Calculations on Ti3Sn7O20 (space group Cmmm) with r2SCAN+rVV10 yield a density of 6.22 g/cm³, an energy relative to competing phases of 28 meV per atom and a cohesive energy of 5.55 eV per atom.
Calculations on Co3Mn (space group Pmmn) with DFT-r2SCAN yield a density of 8.27 g/cm³, an energy relative to competing phases of 181 meV per atom, a cohesive energy of 4.28 eV per atom and a DOS(EF) of 0.86 per eV per atom.
With r2SCAN+rVV10, we obtain for Ag3La2RbTe8 (space group P4mm) a density of 6.67 g/cm³, an energy relative to competing phases of 24 meV per atom, a cohesive energy of 3.66 eV per atom and a DOS(EF) of 0.24 per eV per atom.
With DFT-r2SCAN, we obtain for Ge2NbTi2 (space group P4/mbm) a density of 6.87 g/cm³, an energy relative to competing phases of 19 meV per atom, a cohesive energy of 5.39 eV per atom and a DOS(EF) of 0.47 per eV per atom.
Calculations on NiO4W (space group P21/c) with DFT-r2SCAN yield a density of 7.86 g/cm³, an energy relative to competing phases of 85 meV per atom and a cohesive energy of 5.90 eV per atom.
With DFT-r2SCAN, we obtain for InNiZr (space group P-62m) a density of 8.30 g/cm³, an energy relative to competing phases of 12 meV per atom, a cohesive energy of 4.72 eV per atom and a DOS(EF) of 0.32 per eV per atom.
In the lab, CNb2 (P-3m1) shows a density of 7.86 g/cm³ (Mo2C type, pycnometer). In the lab, CNb2 (hexagonal, P63/mmc) shows a cohesive energy of 8.1 eV per atom (atomization energy from thermochemical data at 298 K). Calculations on CNb2 (space group P-3m1) with DFT-r2SCAN yield a density of 7.75 g/cm³, an energy relative to competing phases of 11 meV per atom, a cohesive energy of 7.39 eV per atom and a DOS(EF) of 0.28 per eV per atom.
Calculations on HfLi2P2 (space group P-3m1) with r2SCAN+rVV10 yield a density of 5.08 g/cm³, an energy relative to competing phases of -33 meV per atom and a cohesive energy of 4.46 eV per atom.
With r2SCAN+rVV10, we obtain for ordered Cd0.8Zn0.2Se (space group I-4) a density of 5.58 g/cm³, an energy relative to competing phases of 3 meV per atom and a cohesive energy of 2.79 eV per atom.
With DFT-r2SCAN, we obtain for F6LaNaSr (space group P3) a density of 4.75 g/cm³, an energy relative to competing phases of -14 meV per atom and a cohesive energy of 5.43 eV per atom.
Calculations on Ca3OZn (space group Pm-3m) with DFT-r2SCAN yield a density of 3.02 g/cm³, an energy relative to competing phases of 55 meV per atom, a cohesive energy of 3.45 eV per atom and a DOS(EF) of 0.52 per eV per atom.
With r2SCAN+U, we obtain for CrF5Zn (space group P-1) a density of 4.17 g/cm³ and an energy relative to competing phases of 47 meV per atom.
Calculations on Ho4GeSi3 (space group Pmm2) with DFT-r2SCAN yield a density of 7.92 g/cm³, an energy relative to competing phases of 6 meV per atom and a DOS(EF) of 0.44 per eV per atom.
With DFT-r2SCAN, we obtain for Hf2Mn3Nb (space group P63/mmc) a density of 10.13 g/cm³, an energy relative to competing phases of 27 meV per atom, a cohesive energy of 4.92 eV per atom and a DOS(EF) of 0.80 per eV per atom.
Calculations on Na6O6Te (space group R-3) with DFT-r2SCAN yield a density of 3.57 g/cm³, an energy relative to competing phases of -31 meV per atom and a cohesive energy of 3.63 eV per atom.
Calculations on GeLa4SbTe2 (space group P2/m) with DFT-r2SCAN yield a density of 6.15 g/cm³, an energy relative to competing phases of 5 meV per atom, a cohesive energy of 4.96 eV per atom and a DOS(EF) of 0.30 per eV per atom.
Calculations on Ga2SiS (space group I-42d) with r2SCAN+rVV10 yield a density of 3.89 g/cm³, an energy relative to competing phases of 56 meV per atom and a cohesive energy of 3.82 eV per atom.
Experiment gives PdSb2 (Pa-3) a density of 8.625 g/cm³ (pyrite, 298 K). With DFT-r2SCAN, we obtain for PdSb2 (space group Pa-3) a density of 8.37 g/cm³, an energy relative to competing phases of -41 meV per atom, a cohesive energy of 3.41 eV per atom and a DOS(EF) of 0.29 per eV per atom.
With DFT-r2SCAN, we obtain for InNa3S3 (space group C2/c) a density of 2.65 g/cm³, an energy relative to competing phases of 5 meV per atom and a cohesive energy of 3.26 eV per atom.
With DFT-r2SCAN, we obtain for Ni3Si5Tb2 (space group Ibam) a density of 7.07 g/cm³, an energy relative to competing phases of -17 meV per atom and a DOS(EF) of 0.24 per eV per atom.
In the lab, Cr2O6W (P42/mnm) shows a density of 6680 kg/m³. Calculations on trirutile Cr2O6W with r2SCAN+U yield a density of 6.81 g/cm³ and an energy relative to competing phases of -19 meV per atom.
Calculations on Ba3O13V4 (space group C2/c) with r2SCAN+U yield a density of 4.05 g/cm³ and an energy relative to competing phases of 2 meV per atom.
With r2SCAN+U+rVV10, we obtain for Cl6FeHf (space group P-31c) a density of 3.74 g/cm³ and an energy relative to competing phases of -13 meV per atom.
With DFT-r2SCAN, we obtain for ZrNi5B2 (space group Immm) a density of 8.08 g/cm³, an energy relative to competing phases of 22 meV per atom, a cohesive energy of 5.61 eV per atom and a DOS(EF) of 0.39 per eV per atom.
With DFT-r2SCAN, we obtain for V3Re (space group Fm-3m) a density of 10.46 g/cm³, an energy relative to competing phases of 1 meV per atom, a cohesive energy of 5.70 eV per atom and a DOS(EF) of 0.96 per eV per atom.
Calculations on B33 HfNi (space group Cmcm) with DFT-r2SCAN yield a density of 12.32 g/cm³, an energy relative to competing phases of -75 meV per atom, a cohesive energy of 6.01 eV per atom and a DOS(EF) of 0.56 per eV per atom.
With DFT-r2SCAN, we obtain for Cd6Mg5 (space group Cmmm) a density of 5.57 g/cm³, an energy relative to competing phases of 23 meV per atom, a cohesive energy of 1.43 eV per atom and a DOS(EF) of 0.30 per eV per atom.
Calculations on NaORb (space group P4/nmm) with rev-vdW-DF2 yield a density of 3.82 g/cm³ and an energy relative to competing phases of -7 meV per atom.
As measured, AlZr (Cmcm) has a density of 5.022 g/cm³ (X-ray density). With DFT-r2SCAN, we obtain for B33 AlZr a density of 5.00 g/cm³, an energy relative to competing phases of 22 meV per atom, a cohesive energy of 5.16 eV per atom and a DOS(EF) of 0.58 per eV per atom.
Calculations on HfTi4Te10 (space group P-3m1) with r2SCAN+rVV10 yield a density of 6.52 g/cm³, an energy relative to competing phases of 6 meV per atom, a cohesive energy of 4.28 eV per atom and a DOS(EF) of 0.38 per eV per atom.
With DFT-r2SCAN, we obtain for Li2N5Ta3 (space group C2/m) a density of 10.49 g/cm³, an energy relative to competing phases of 20 meV per atom, a cohesive energy of 6.39 eV per atom and a DOS(EF) of 0.15 per eV per atom.
With DFT-r2SCAN, we obtain for FeLaMnSi2 (space group P4/nmm) a density of 5.73 g/cm³, an energy relative to competing phases of 13 meV per atom, a cohesive energy of 4.79 eV per atom and a DOS(EF) of 0.41 per eV per atom.